the study of a defect (r²SCAN, against HSE06's band edges) run on In6MoO12 (R-3), V on In's site finished: mid-gap defect formation energy in the most favourable chemical-potential limit = -1.25 eV